First-principles data

| compound | symmetry | system | theory | remark | result |
|---|---|---|---|---|---|
| α-cristobalite SiO$_{2}$(101) slab bearing 4.9 single silanols (≡Si-OH) per square nanometer of surface | - | band of the rock of CH3 bonded to N (the 3rd highest in wavenumber of 3 such; 4 modes per cell) at the reacting site after the step O-H* + HfCp(NMe2)3 → O-Hf(C5H5)(NMe2)2* + HNMe2, 1.6 nm² surface cell | rev-vdW-DF2 | not checked against measurements; the product may have lower forms | infrared intensity (per cell, field normal to the surface) 17 km/mol |
| m-ZrO$_{2}$ (001) slab in vacuum (P21/c, 6 cation layers) | - | 2×1 supercell, non-passivated, 2 Sm_Zr and 1 V_O in each 54 Å² cell, dopants placed in the interior (middle) layers | r2SCAN+rVV10 | not checked against measurements; the doped film is only metastable | mean effective coordination number of Sm 6.9; mean bond length of Sm 2.373 Å; mean Bader charge of Sm 2.16 e; shortest distance from Sm to Sm 4.92 Å; shortest distance from Sm to O vacancy 2.21 Å; mean change in the bond vectors far from the dopants 0.16 Å |
| amorphous ternary oxide containing indium and gallium in a mole ratio of 1 to 2 | - | O atom (bonded to 2 Ga; 2.62 Å from the defect) at an O vacancy holding two H (charge 0; as two H on metals; the missing O was bonded to 3 Ga; nearest metals Ga at 1.9 Å, Ga at 2.3 Å, Ga at 2.4 Å, Ga at 2.9 Å and Ga at 3.0 Å) | HSE06 on r2SCAN geometries | such values missed their lab check; a learned potential made the glass | quadrupole coupling C_Q of ¹⁷O -7.70 MHz |
| O_i in a-In-Ga-Zn-O (In:Ga:Zn = 5:1:6) | - | at a site where it rests at charge 0 as a peroxide ion, with O bonded to In at 2.17 Å, Zn at 2.21 Å, In at 2.55 Å, and O bonded to In at 2.13 Å, In at 2.38 Å, In at 2.41 Å | HSE06 | a learned potential made the glass; not checked against measurements, and a related check on crystals missed; a single hole may be bound too weakly; one site in one model; a lower form of another sort isn't counted | effective correlation energy U -1.30 eV |
| adsorbate-free Co(0001) | - | O atom (in C11H10Co2O5; bonded to C, and to Co of the surface; one of 3 alike) of the adsorbed product of the step CCTBA → CO* + C11H10Co2O5* (CCTBA dissociates at its Co-C bond), surface coverage 1.19 nm⁻² | RPBE ΔSCF on r2SCAN+rVV10 geometries | not checked against measurements; the product may have lower forms | core-level O 1s binding-energy shift (relative to O bonded to C in gaseous CCTBA, after adding the adsorbate-free surface's work function) -3.50 eV |
| B4 ZnO | - | v$_\text{Zn}$-N$_\text{O}$, net spin moment: 2 μB for charge -1, 1 μB for charge -2 | HSE06 + one-dimensional multiphonon theory | one charge is never the lowest (negative U); the carrier changes its orbital on the way; from an extrapolated curve; other routes probably dominate; depends on where the coupling is taken; such values missed their lab check badly, and real capture can be far faster | direct multiphonon capture cross-section at 300 K (hole capture at charge -2) 8.7e-17 cm²; direct multiphonon capture cross-section at 150 K (hole capture at charge -2) 5.6e-17 cm²; direct multiphonon capture cross-section at 450 K (hole capture at charge -2) 1.7e-16 cm²; direct multiphonon capture coefficient at 300 K (hole capture at charge -2) 7.8e-10 cm³/s; activation energy of the capture cross-section near 300 K (hole capture at charge -2) 0.04 eV |
| HCl-adsorbed a-InGaZnO$_{4}$ (3.4 HCl/nm², initially bare surface) | - | removal of one surface atom as ZnCl2(g), 1.16 nm² supercell | r2SCAN+rVV10 | not checked against measurements; a rebuilt layer, which a real surface needn't reach; an upper bound; one patch of a glass that a learned potential made | removal energy (at the easiest site found, with any ligands taken from the surface) 4.11 eV |
| hexagonal ZnO (P63mc) in which Tl substitutes for 1.39% of the Zn (dopant concentration 5.9×10²⁰ cm⁻³) | - | periodic neutral impurities, r2SCAN lattice of the undoped host, spin-orbit coupling neglected | LAK on r2SCAN geometries | not checked against measurements; its carriers are neither clearly free nor bound | shift of the valence band edge on doping (aligned at the host's cores) 0.000 eV; spectral weight kept by the valence band edge 98 %; share of the valence band edge on Tl 0.1 %; spin splitting of the valence band edge (minority minus majority) 0.009 eV |
| amorphous ternary oxide containing indium and gallium in a mole ratio of 2 to 1 | - | O atom (bonded to 1 In and 2 Ga at 1.83 to 2.19 Å), defect-free, melt-quenched sample 3 | HSE06 on r2SCAN geometries | such values missed their lab check; a learned potential made the glass | quadrupole coupling C_Q of ¹⁷O 6.43 MHz |
| bare rutile TiO2(110) | - | ordered monolayer of the carboxylic acid C11H5F17O2 (R-COOH → RCOO* + H*, R = 1H,1H,2H,2H-perfluorodecyl, H* on a surface anion), 2.61 molecules per nm², 1 per cell | BEEF-vdW on rev-vdW-DF2 geometries | this kind of calculation missed its lab check; sensitive to the slab's thickness; such changes were mostly too negative | change in work function on coating (the step in the vacuum level, with no band bending) -0.12 eV |
| ZrSiO4 | I41/amd | P on O's site, in the growth that favours it most, with chemical potentials relative to the elements of 0 eV for P and -4.11 eV for O | r2SCAN with HSE06 band edges | an unsure finite-size correction; not checked against measurements | formation energy with Fermi level at valence band top (charge +7) -12.51 eV; formation energy with Fermi level at valence band top (charge +5) -9.39 eV; formation energy with Fermi level at valence band top (charge +4) -6.07 eV; formation energy with Fermi level at valence band top (charge +3) -4.28 eV |
| cleavage of Si$_{3}$H$_{8}$* into SiH$_{3}$SiHSiH$_{3}$* + H* on a Mo$_{3}$Si(110) slab terminated by Si and pre-covered by 3.0 CO per nm² | - | supercell area of 1.35 nm² | optB88-vdW//rev-vdW-DF2 | the same calculation in rev-vdW-DF2 missed its lab check on clean surfaces' barriers | energy of the transition state relative to the gas-phase reactant -1.44 eV; energy of the transition state less that on the clean surface, both relative to the gas 0.02 eV |
| Ge dangling bond with two Ge and one O back bonds near the Ge(001)/HfO$_{2}$ interface | - | 0.4 Å into the Ge from interface 2, the lower (001) face of Ge against HfO2, total charge -1, reaction: Ge-H + H in a bond of the channel → bare Ge + H2 | r2SCAN | one path at one site in one model; the bonds that change differ from those named; may include a change elsewhere in the stack; an end point may not be fully relaxed; the path dips below its start; the reactants have a lower arrangement; the products have a lower arrangement; not checked against measurements | reaction energy (final less initial state) -0.71 eV |
| amorphous Al$_{2}$O$_{3}$ film on amorphous SiO$_{2}$ | - | O atom (bonded to 2 Al at 1.68 to 1.70 Å with an angle of 164°; 3.0 Å from the defect's centre; 4.8 Å into the amorphous Al2O3 from the interface) at an O vacancy with added 2 H (charge 0; 2.2 Å into the amorphous Al2O3 from the interface) in a stack | HSE06 | one small model of the interface | intrinsic-atomic-orbital (IAO) charge of O (ground state) -0.94 e |
| β-Si$_{3}$N$_{4}$(0001) surface with 6.0 NH$_{2}$/nm² and 6.0 NH/nm² | - | reaction N-H* + GeF4 → N-GeF3* + HF (first ligand exchange), cell area 1.50 nm² | transition-state theory on rev-vdW-DF2//r2SCAN+rVV10 | r2SCAN+rVV10 missed its lab check on barriers; the products lie above the transition state | log10 of the rate constant of crossing the barrier in s⁻¹ (from the adsorbed state, 100 °C) 2.7; log10 of the rate constant of crossing the barrier in s⁻¹ (from the adsorbed state, 200 °C) 4.9; log10 of the rate constant of crossing the barrier in s⁻¹ (from the adsorbed state, 300 °C) 6.3; log10 of the rate constant of crossing the barrier in s⁻¹ (from the adsorbed state, 400 °C) 7.4 |
| bare Ge(100), with buckled dimers (p(2×2)) | - | band of the rock of CH3 bonded to N (mixed with the antisymmetric deformation of CH3 bonded to N; the highest in wavenumber of 3 such; 4 modes per cell) at the reacting site after the step Hf(NMe2)4 → Hf(NMe2)3* + NMe2*, 1.3 nm² cell | r2SCAN+rVV10 | the product may have lower forms | harmonic wavenumber (intensity-weighted mean) 1274 cm-1; harmonic wavenumber with D in place of H 1176 cm-1 |